DFT results

| Crystal | Space group | System | Method | Remark | Result |
|---|---|---|---|---|---|
| InGaZnO$_4$ | P2/m | Al$_\text{Zn}$-Al$_\text{Ga}$ pair, +1 charge state, Ga and Zn arranged in ordered rows | DFT-r2SCAN | such values missed their lab check | initial-state chemical shift of the oxygen 1s binding energy for one atom 2.7 Å from the centre of the defect, referenced to the perfect lattice 0.81 eV; initial-state O 1s BE shift vs. pristine bulk (one atom at 3.3 Å from the defect center, lower-valued of 2 distinct environments there) 0.03 eV; O 1s BE(defective) − BE(pristine), initial state only, single atom, higher-valued of 2 kinds of site at 3.3 Å from the defect centre 0.57 eV; initial-state chemical shift of the oxygen 1s binding energy for one atom 3.5 Å from the centre of the defect, referenced to the perfect lattice 0.53 eV; initial-state chemical shift of the oxygen 1s binding energy for one atom 3.6 Å from the centre of the defect, referenced to the perfect lattice 0.50 eV |
| m-ZrO$_2$ | - | Bi$_\text{Zr}$, q = -1 | DFT-r2SCAN | such values missed their lab check | initial-state chemical shift of the oxygen 1s binding energy for one atom 3.7 Å from the centre of the defect, referenced to the perfect lattice -0.18 eV; initial-state chemical shift of the oxygen 1s binding energy for one atom 4.3 Å from the centre of the defect, referenced to the perfect lattice -0.28 eV; initial-state chemical shift of the oxygen 1s binding energy for one atom 4.6 Å from the centre of the defect, referenced to the perfect lattice -0.28 eV |
| β-Ga$_2$O$_3$ | - | Au$_\text{Ga}$, Ga site (6 × O, 1.94–2.07 Å), q = 0 | DFT-r2SCAN | such values missed their lab check | initial-state O 1s BE shift vs. pristine bulk (one atom at 2.0 Å from the defect center, lower-valued of 2 distinct environments there) 0.71 eV; O 1s BE(defective) − BE(pristine), initial state only, 2-atom mean for the higher-valued of 2 kinds of site at 2.0 Å from the defect centre 0.84 eV; initial-state chemical shift of the oxygen 1s binding energy for one atom 2.1 Å from the centre of the defect, referenced to the perfect lattice 0.84 eV; initial-state O 1s BE shift vs. pristine bulk (one atom at 2.5 Å from the defect center, lower-valued of 2 distinct environments there) -0.96 eV; O 1s BE(defective) − BE(pristine), initial state only, single atom, higher-valued of 2 kinds of site at 2.5 Å from the defect centre -0.67 eV; initial-state chemical shift of the oxygen 1s binding energy for one atom 3.4 Å from the centre of the defect, referenced to the perfect lattice 0.20 eV |
| alpha-Al$_2$O$_3$ | - | Pb$_\text{Al}$, q = -1 | DFT-r2SCAN | such values missed their lab check | initial-state O 1s core-level binding-energy shift relative to the perfect crystal, averaged over 3 atoms 2.2 Å from the defect center -1.16 eV; initial-state O 1s core-level binding-energy shift relative to the perfect crystal, averaged over 3 atoms 2.5 Å from the defect center -0.90 eV; initial-state O 1s core-level binding-energy shift relative to the perfect crystal, averaged over 3 atoms 3.0 Å from the defect center -0.14 eV; initial-state O 1s core-level binding-energy shift relative to the perfect crystal, averaged over 2 atoms 4.3 Å from the defect center -0.77 eV |
| α-quartz SiO$_2$ | - | Au$_\text{Si}$, q = -1 | DFT-r2SCAN | such values missed their lab check | O 1s BE(defective) − BE(pristine), initial state only, single atom, higher-valued of 2 kinds of site at 3.1 Å from the defect centre -0.73 eV; initial-state chemical shift of the oxygen 1s binding energy for one atom 3.3 Å from the centre of the defect, referenced to the perfect lattice -1.08 eV; initial-state O 1s BE shift vs. pristine bulk (one atom at 3.9 Å from the defect center, lower-valued of 2 distinct environments there) -0.66 eV; O 1s BE(defective) − BE(pristine), initial state only, single atom, higher-valued of 2 kinds of site at 3.9 Å from the defect centre -0.54 eV |
| ZnO | - | Ti$_\text{Zn}$, q = +2 | DFT-r2SCAN | such values missed their lab check | initial-state O 1s core-level binding-energy shift relative to the perfect crystal, averaged over 4 atoms 1.8 Å from the defect center 1.75 eV; initial-state chemical shift of the oxygen 1s binding energy for one atom 3.2 Å from the centre of the defect, referenced to the perfect lattice 0.92 eV |
| HfZrO$_4$ | Pc | H$_\text{i}$, polar o-phase, (001) planes stacked Hf/Zr/Hf/Zr, q = +1 | DFT-r2SCAN | such values missed their lab check | initial-state chemical shift of the oxygen 1s binding energy for one atom 1.0 Å from the centre of the defect, referenced to the perfect lattice 1.85 eV; initial-state chemical shift of the oxygen 1s binding energy for one atom 2.0 Å from the centre of the defect, referenced to the perfect lattice 0.27 eV; initial-state chemical shift of the oxygen 1s binding energy for one atom 2.2 Å from the centre of the defect, referenced to the perfect lattice 0.18 eV; initial-state O 1s core-level binding-energy shift relative to the perfect crystal, averaged over 3 atoms 2.5 Å from the defect center 0.14 eV; initial-state chemical shift of the oxygen 1s binding energy for one atom 2.7 Å from the centre of the defect, referenced to the perfect lattice 0.15 eV; initial-state chemical shift of the oxygen 1s binding energy for one atom 3.0 Å from the centre of the defect, referenced to the perfect lattice 0.09 eV |
| rutile SnO$_2$ | P4$_2$/mnm | H$_\text{i}$-V$_\text{Sn}$ pair, q = -3 | DFT-r2SCAN | such values missed their lab check | initial-state chemical shift of the oxygen 1s binding energy for one atom 1.5 Å from the centre of the defect, referenced to the perfect lattice -0.55 eV; initial-state O 1s BE shift vs. pristine bulk (one atom at 2.2 Å from the defect center, lower-valued of 2 distinct environments there) -2.41 eV; O 1s BE(defective) − BE(pristine), initial state only, 2-atom mean for the higher-valued of 2 kinds of site at 2.2 Å from the defect centre -2.26 eV; initial-state chemical shift of the oxygen 1s binding energy for one atom 2.3 Å from the centre of the defect, referenced to the perfect lattice -2.53 eV; initial-state chemical shift of the oxygen 1s binding energy for one atom 2.8 Å from the centre of the defect, referenced to the perfect lattice -2.67 eV; initial-state O 1s core-level binding-energy shift relative to the perfect crystal, averaged over 2 atoms 3.3 Å from the defect center -0.90 eV |
| monoclinic HfO2 | P21/c | N on O's site next to S on O's site, charge +1, on the O site with 3 Hf at 2.04 to 2.14 Å | DFT-r2SCAN | such values missed their lab check | initial-state chemical shift of the oxygen 1s binding energy for one atom 2.6 Å from the centre of the defect, referenced to the perfect lattice 0.24 eV; initial-state O 1s BE shift vs. pristine bulk (one atom at 2.7 Å from the defect center, lower-valued of 2 distinct environments there) 0.06 eV; O 1s BE(defective) − BE(pristine), initial state only, single atom, higher-valued of 2 kinds of site at 2.7 Å from the defect centre 0.24 eV; initial-state chemical shift of the oxygen 1s binding energy for one atom 2.9 Å from the centre of the defect, referenced to the perfect lattice 0.47 eV; initial-state O 1s BE shift vs. pristine bulk (one atom at 3.1 Å from the defect center, lower-valued of 2 distinct environments there) 0.05 eV; O 1s BE(defective) − BE(pristine), initial state only, single atom, higher-valued of 2 kinds of site at 3.1 Å from the defect centre 0.15 eV |
| alpha-quartz GeO$_2$ | - | H$_\text{i}$-V$_\text{Ge}$ pair, q = -1 | DFT-r2SCAN | such values missed their lab check | initial-state O 1s core-level binding-energy shift relative to the perfect crystal, averaged over 2 atoms 3.6 Å from the defect center -0.51 eV; initial-state chemical shift of the oxygen 1s binding energy for one atom 4.2 Å from the centre of the defect, referenced to the perfect lattice -0.78 eV; initial-state chemical shift of the oxygen 1s binding energy for one atom 4.3 Å from the centre of the defect, referenced to the perfect lattice -0.96 eV; initial-state chemical shift of the oxygen 1s binding energy for one atom 4.7 Å from the centre of the defect, referenced to the perfect lattice -0.99 eV |
| tetragonal SrTiO$_3$ | I4/mcm | Zr$_\text{Ti}$, q = 0 | DFT-r2SCAN | such values missed their lab check | initial-state O 1s core-level binding-energy shift relative to the perfect crystal, averaged over 4 atoms 2.0 Å from the defect center -0.03 eV; initial-state O 1s core-level binding-energy shift relative to the perfect crystal, averaged over 2 atoms 2.1 Å from the defect center -0.03 eV; initial-state chemical shift of the oxygen 1s binding energy for one atom 4.2 Å from the centre of the defect, referenced to the perfect lattice 0.04 eV |
| bixbyite In$_2$O$_3$ | Ia$\bar{3}$ | O$_\text{i}$-O$_\text{i}$ pair, q = 0 | DFT-r2SCAN | such values missed their lab check | initial-state O 1s core-level binding-energy shift relative to the perfect crystal, averaged over 2 atoms 1.4 Å from the defect center 1.10 eV; initial-state chemical shift of the oxygen 1s binding energy for one atom 1.7 Å from the centre of the defect, referenced to the perfect lattice 1.75 eV; initial-state chemical shift of the oxygen 1s binding energy for one atom 2.1 Å from the centre of the defect, referenced to the perfect lattice 1.78 eV; initial-state chemical shift of the oxygen 1s binding energy for one atom 2.5 Å from the centre of the defect, referenced to the perfect lattice 0.00 eV; initial-state chemical shift of the oxygen 1s binding energy for one atom 2.7 Å from the centre of the defect, referenced to the perfect lattice -0.10 eV; initial-state chemical shift of the oxygen 1s binding energy for one atom 3.1 Å from the centre of the defect, referenced to the perfect lattice -0.01 eV |